Q: What does r²SCAN give for the Pd_Pt defect in RhPt2ZnO6 (#65) (site fraction 1/6)?
A: The a-axis lattice constant is 7.103 Å, the cell parameter along the b axis is 10.02 Å, the lattice parameter c is 3.118 Å, the ⟨d⟩ from the doped site to its 6 NNs is 2.031 Å and the volume change per atom is -0.111 %.